Compound, Case, Functional, Result
the transition state of the gas-phase ligand exchange Cu(dmap)2 + SiH2Cl2 → Cu(dmap)Cl + SiH2ClOCH(CH2N(CH3)2)(CH3), doublet path; dmap: 1-dimethylamino-2-propoxide, ωB97X-D3(BJ), Si-O distance (forming bond) 1.79 Å; Si-O Mayer bond order (forming bond) 0.71
the intermediate in the aqueous cleavage of the Si-O bond of Si(OSiH3)2(CH3)-OSiH3 (a cluster model of a low-k organosilicate) by H3PO4, "3 further explicit waters, etchant at 1 mol/L, associative path; at this point: adduct", B3LYP-D4/C-PCM, Si-O distance (bond to the leaving group) 1.704 Å
first transition state in the aqueous cleavage of the Si-O bond of Si(OH)2F-OSiH3 (a cluster model of SiO2) by water (helped by H2PO4⁻), "3 further explicit waters, etchant at 1 mol/L, associative path; at this point: Si-O forms", B3LYP-D4/C-PCM, Si-O distance (bond to the leaving group) 1.634 Å; magnitude of the imaginary frequency 140 cm-1; Si-O distance (forming bond) 2.276 Å; angle between the forming bond and the bond to the leaving group 80 degrees
fourth transition state in the aqueous cleavage of the Si-O bond of Si(OSiH3)F2-OSiH3 (a cluster model of SiO2) by water (helped by HF), "3 further explicit waters, etchant at 1 mol/L, associative path; at this point: Si-O breaks", B3LYP-D4/C-PCM, Si-O distance (bond to the leaving group) 2.260 Å; magnitude of the imaginary frequency 157 cm-1
the transition state of the gas-phase reaction Hf(CH3O)3Cp + cyclo[CH2SiH2CH2SiH2] → Hf(CH2SiH2CH2SiH2OCH3)(CH3O)2Cp, singlet path; second reactant: a molecular model of a carbosilane ring of two Si; surface modeled: a low-k organosilicate, ωB97X-D3(BJ), Si-O distance (forming bond) 1.82 Å; Si-O Mayer bond order (forming bond) 0.65
"the third transition state in the aqueous cleavage of the Si-O bond of Si(OH)-O at a corner of the cube Si8O12, whose other corners bear H (a cluster model of SiO2) by HF with H3O⁺", "3 further explicit waters, etchant at 1 mol/L, its parts already together, associative path; at this point: Si-O breaks and H transfer", B3LYP-D4/C-PCM, Si-O distance (bond to the leaving group) 1.888 Å; magnitude of the imaginary frequency 589 cm-1
the fourth transition state in the aqueous cleavage of the Si-O bond of SiF3-OSi(CH3)3 (a cluster model of a silylated oxide or low-k film) by water (helped by H3PO4), "3 further explicit waters, etchant at 1 mol/L, associative path; at this point: Si-O breaks", B3LYP-D4/C-PCM, Si-O distance (bond to the leaving group) 2.177 Å; magnitude of the imaginary frequency 144 cm-1
second transition state in the aqueous cleavage of the Si-O bond of SiF3-OAs(OH)2 (a cluster model of arsenic-doped oxide) by OH⁻, "3 further explicit waters, etchant at 1 mol/L, associative path; at this point: Si-O forms", B3LYP-D4/C-PCM, Si-O distance (bond to the leaving group) 1.716 Å; magnitude of the imaginary frequency 56 cm-1; Si-O distance (forming bond) 2.984 Å; angle between the forming bond and the bond to the leaving group 81 degrees
aqueous Si(OH)2-O in the ring Si(OH)2O(SiH2O)4, "reactant state, dash marks the bond to be attacked", B3LYP-D4/C-PCM, Si-O distance (bond to the leaving group) 1.628 Å
third intermediate in the aqueous cleavage of the Si-O bond of SiF3-OSiH3 (a cluster model of SiO2) by NH3, "3 further explicit waters, etchant at 1 mol/L, associative path; at this point: adduct", B3LYP-D4/C-PCM, Si-O distance (bond to the leaving group) 1.925 Å; Si-N distance (new bond) 1.949 Å; angle between the new bond and the bond to the leaving group 85 degrees
intermediate in the aqueous cleavage of the Si-O bond of Si(OH)3-OZr(OH)3 (a cluster model of a silicate of Zr) by HF, "3 further explicit waters, etchant at 1 mol/L, associative path; at this point: adduct", B3LYP-D4/C-PCM, Si-O distance (bond to the leaving group) 1.826 Å; Si-F distance (new bond) 1.713 Å; angle between the new bond and the bond to the leaving group 177 degrees
"Si-O scission intermediate (SiO2 model cluster: SiF3-OSiF3, etching species: OH⁻, solvent: water)", "3 further explicit waters, etchant at 1 mol/L, associative path; at this point: adduct", B3LYP-D4/C-PCM, Si-O distance (bond to the leaving group) 1.698 Å
second transition state in the aqueous cleavage of the Si-O bond of Si(CH(CH3)2)(OH)2-OSiH3 (a cluster model of a low-k film or a silane's monolayer) by F⁻, "3 further explicit waters, etchant at 1 mol/L, associative path; at this point: Si-O breaks", B3LYP-D4/C-PCM, Si-O distance (bond to the leaving group) 2.277 Å; magnitude of the imaginary frequency 167 cm-1
the third transition state in the aqueous cleavage of the Si-O bond of SiF3-OSiH3 (a cluster model of SiO2) by H2PO4⁻, "3 further explicit waters, etchant at 1 mol/L, associative path; at this point: 2 H transfers", B3LYP-D4/C-PCM, Si-O distance (bond to the leaving group) 1.790 Å; magnitude of the imaginary frequency 626 cm-1
third intermediate in the aqueous cleavage of the Si-O bond of Si(OH)3-OAl(OH)2(H2O) (a cluster model of a silicate of Al) by water (helped by H3PO4), "3 further explicit waters, etchant at 1 mol/L, associative path; at this point: adduct", B3LYP-D4/C-PCM, Si-O distance (bond to the leaving group) 1.963 Å
the second intermediate in the aqueous cleavage of the Si-O bond of SiF2-O in the ring SiF2O(SiH2O)3 (a cluster model of SiO2) by HF, "3 further explicit waters, etchant at 1 mol/L, associative path; at this point: adduct", B3LYP-D4/C-PCM, Si-O distance (bond to the leaving group) 1.723 Å